Simulation summary

Formula  Theory  Remark  d$_{TS}$(Sc-Cl), breaking bond [angstrom]  r(Cl···Al) of the newly forming bond in the transition structure [angstrom]  ν‡ (magnitude of the imaginary frequency, fixed slab) [cm^-1]  q$_{Bader}$(ads) at the TS [e]  ΔZPE‡ (forward) [eV]
ScCp2Cl dechlorination (ScCp2Cl* + Al(CH$_{3}$)$_{2}$* → ScCp2* + Al(CH$_{3}$)$_{2}$Cl*) over Al/Sc-terminated Al$_{3}$Sc(111)  rev-vdW-DF2  the saddle is only one stage's, and another may be higher; DFT didn't follow the whole path  3.96  2.26  22  -0.17  -0.02